amorphous InGaZnO4 quenched at 270 K/ps, In atom (bonded to 5 O; 3.08 Å from the defect) at interstitial H (charge +1; as a hydroxyl; nearest metals Zn at 2.5 Å, Ga at 2.6 Å, In at 2.6 Å, Zn at 2.9 Å and In at 3.1 Å) by HSE06 on r2SCAN geometries (remark: such values missed their lab check, which had only other elements; a learned potential made the glass) -> ¹¹⁵In quadrupolar coupling constant C_Q 267 MHz